Simulation summary

With DFT-PBEsol, we obtain for TiNbSiGe [Pmmm] (+3% uniaxial strain along [001]) a mean density of states in a window of roughly ±0.2 eV centred on E_F of 0.581 states/eV per atom, an E(ε) − E(0) of 6.005 meV atom⁻¹ and a uniaxial stress (tension positive) of 4.070 GPa.

With DFT-PBE, we obtain for Ti3Mo3Ga4 [Amm2, #38] a mean density of states in a window of roughly ±0.2 eV centred on E_F of 0.422 states/eV per atom.

Calculations on Ni3Sn2Sb2 [C2/m, #12] (under biaxial strain of +2% in the (100) plane, other dimensions fixed) with DFT-PBEsol yield a mean density of states in a window of roughly ±0.2 eV centred on E_F of 0.446 states/eV per atom, an E(ε) − E(0) of 10.78 meV atom⁻¹ and an average in-plane stress (σ_xx + σ_yy)/2 (tensile > 0) of 4.685 GPa.

Calculations on MoCuAl [Imma, #74] (pressure: 12 GPa) with revPBE yield a mean density of states in a window of roughly ±0.2 eV centred on E_F of 0.715 states/eV per atom.

With r2SCAN+SOC, we obtain for LaRu3Si2 [P6/mmm, #191] (ε_[0001] = -3%, uniaxial) (remark: doubtful: it relaxed to a cell whose proportions differ from the given one's by over 8%) a mean density of states in a window of roughly ±0.2 eV centred on E_F of 0.309 states/eV per atom, an E(ε) − E(0) of 12.86 meV atom⁻¹ and a uniaxial stress (tension positive) of -8.269 GPa.

Calculations on 3R-CaGe2 with DFT (LDA) yield a mean density of states in a window of roughly ±0.2 eV centred on E_F of 0.177 states/eV per atom and an average Fermi velocity of 4.632 10⁵ m/s.

Calculations on AgCu5Sn2 [Pm, #6] (under biaxial strain of +2% in the (010) plane, other dimensions fixed) with optB88-vdW (remark: doubtful) yield a mean density of states in a window of roughly ±0.2 eV centred on E_F of 0.285 states/eV per atom.

Calculations on L12 TiPd3 [Pm-3m] (on the lattice of TiZn3) with WC (remark: doubtful) yield a mean density of states in a window of roughly ±0.2 eV centred on E_F of 0.325 states/eV per atom.

With revPBE, we obtain for RhCo2Ni [Pmm2, #25] a mean density of states in a window of roughly ±0.2 eV centred on E_F of 0.969 states/eV per atom, an average Fermi velocity of 2.828 10⁵ m/s, an electron spin polarization in an energy window around E_F of -46.24 % and a highest spin moment of any atom of 1.937 μB.

Calculations on Nb2Cr2CN [P4mm, #99] with DFT (LDA) yield a mean density of states in a window of roughly ±0.2 eV centred on E_F of 0.424 states/eV per atom.

With DFT (LDA), we obtain for Ni4GeSi3 [Amm2, #38] (under biaxial strain of +1.5% in the (001) plane, other dimensions fixed) a mean density of states in a window of roughly ±0.2 eV centred on E_F of 0.287 states/eV per atom, an E(ε) − E(0) of 6.276 meV atom⁻¹ and an average in-plane stress (σ_xx + σ_yy)/2 (tensile > 0) of 5.667 GPa.

Calculations on CoCu [Pm-3m, #221] with DFT (LDA) yield a mean density of states in a window of roughly ±0.2 eV centred on E_F of 0.853 states/eV per atom, an average Fermi velocity of 3.173 10⁵ m/s, an electron spin polarization in an energy window around E_F of -74.48 % and a highest spin moment of any atom of 1.364 μB.

Calculations on InGaNSb [R3m] (+2% biaxial strain in the (0001) plane, other dimensions held) with r2SCAN+D3(BJ) yield a mean density of states in a window of roughly ±0.2 eV centred on E_F of 0.154 states/eV per atom.

Calculations on Sc2AgTiN4 [P-6m2, #187] ((0001) in-plane biaxial strain of -1%) with DFT-PBEsol yield a mean density of states in a window of roughly ±0.2 eV centred on E_F of 0.167 states/eV per atom, an E(ε) − E(0) of 2.887 meV atom⁻¹ and an average in-plane stress (σ_xx + σ_yy)/2 (tensile > 0) of -3.519 GPa.

With DFT-PBEsol, we obtain for PdPtSbI [P3m1, #156] a mean density of states in a window of roughly ±0.2 eV centred on E_F of 0.444 states/eV per atom and an average Fermi velocity of 4.686 10⁵ m/s.

With DFT-PBEsol, we obtain for HfTiV2N4 [P2/m, #10] ((001) in-plane biaxial strain of +2%) a mean density of states in a window of roughly ±0.2 eV centred on E_F of 0.542 states/eV per atom, an E(ε) − E(0) of 11.97 meV atom⁻¹ and an average in-plane stress (σ_xx + σ_yy)/2 (tensile > 0) of 10.08 GPa.

With DFT-PBEsol, we obtain for Ta2NbN3 [P-6, #174] ((0001) in-plane biaxial strain of +1%) a mean density of states in a window of roughly ±0.2 eV centred on E_F of 0.107 states/eV per atom, an E(ε) − E(0) of 4.620 meV atom⁻¹ and an average in-plane stress (σ_xx + σ_yy)/2 (tensile > 0) of 6.663 GPa.

Calculations on MgAl [P2/m] (+1% uniaxial strain along [001], other dimensions held) with DFT (r2SCAN) yield a mean density of states in a window of roughly ±0.2 eV centred on E_F of 0.425 states/eV per atom.

Calculations on Li2ScNbRh4 [R-3m, #166] with DFT-PBE yield a mean density of states in a window of roughly ±0.2 eV centred on E_F of 0.494 states/eV per atom.

With BLYP, we obtain for Co2NiGaN [P4/mmm, #123] a mean density of states in a window of roughly ±0.2 eV centred on E_F of 0.717 states/eV per atom, an electron spin polarization in an energy window around E_F of -35.75 % and a highest spin moment of any atom of 0.833 μB.

With LAK, we obtain for B2 RuAl (pressure: 12 GPa) a mean density of states in a window of roughly ±0.2 eV centred on E_F of 0.728 states/eV per atom and an average Fermi velocity of 6.003 10⁵ m/s.

With DFT-PBEsol, we obtain for GeBiGaTe4 [I-4m2, #119] (in the GeBiSbTe4 lattice) a mean density of states in a window of roughly ±0.2 eV centred on E_F of 0.660 states/eV per atom.

Calculations on HgCdSeTe [P4/mmm, #123] with DFT (r2SCAN) yield a mean density of states in a window of roughly ±0.2 eV centred on E_F of 0.319 states/eV per atom.

Calculations on BaAl4Si3 [P4/mmm, #123] (in the BaMg4Si3 lattice) with DFT (LDA) yield a mean density of states in a window of roughly ±0.2 eV centred on E_F of 0.360 states/eV per atom.